{"formula": "otherwise hydrogen-terminated Si(001) 2x1 surface", "case": "reaction Si3H8(g) → SiH(SiH3)2* + H* (dissociative adsorption) at the two atoms of one dimer (bare Ge and bare Ge), 2.36 nm² supercell", "xc": "r2SCAN+rVV10", "remark": "this method missed its lab check on barriers", "surface reaction barrier from the adsorbed reactant, E_act [eV]": 0.44, "transition state energy with respect to the isolated reactants [eV]": -0.09, "ΔE‡_rev [eV]": 2.02, "ΔE‡_overall, largest rise from any state to a subsequent one [eV]": 0.44}
{"formula": "model SiOCH: methylated a-SiO2, 2.8 Si-CH3 nm⁻², 1.4 OH nm⁻²", "case": "reaction RuCpEt(CO)2 → Ru(C5H5)Et(CO)* + CO (RuCpEt(CO)2 = dicarbonyl(cyclopentadienyl)(ethyl)ruthenium), surface cell area 1.45 nm²", "xc": "ωB97M-V//r2SCAN+rVV10", "remark": "r2SCAN+rVV10 missed its lab check on barriers; one patch of a glass that a learned potential made; the slab may have a lower form", "E_TS − E_IS, with the adsorbed state as initial state (IS) [eV]": 2.17, "TS energy relative to separated reactants [eV]": 1.39}
{"formula": "Si(100)-(2×1), with one H on each dimer atom", "case": "reaction Si-H* + SiH2I2 → Si-SiH2I* + HI, 1.18 nm² cell", "xc": "HSE06-D3(BJ)//r2SCAN+rVV10", "remark": "r2SCAN+rVV10 missed its lab check on barriers; other bonds change too; the saddle may be that of another motion", "E_TS − E_IS, with the adsorbed state as initial state (IS) [eV]": 1.54, "TS energy relative to separated reactants [eV]": 0.91, "largest barrier from a minimum on the path itself [eV]": 1.62}
{"formula": "clean Cu(111)", "case": "reaction C6H13S* → C6H13* + S* at a full inhibitor layer of hexanethiol (bound by HexSH → C6H13S* + ½ H2; 6.1 per nm²), surface cell area 1.48 nm²", "xc": "optB88-vdW//r2SCAN+rVV10", "remark": "r2SCAN+rVV10 missed its lab check on layers' densities and losses", "activation energy [eV]": 1.40}
{"formula": "a-Si3N4 with an areal density of 4.3 per nm² for NH2 and 4.3 per nm² for NH", "case": "reaction N-H* + MoF6 → N-MoF5* + HF, surface cell area 1.16 nm²", "xc": "r2SCAN+rVV10", "remark": "this method missed its lab check on barriers; a lower path may exist; its edge-sharing tetrahedra may be unusually reactive; one patch of a glass that a learned potential made; the slab has a lower form", "E_TS − E_IS, with the adsorbed state as initial state (IS) [eV]": 0.59, "TS energy relative to separated reactants [eV]": -0.64}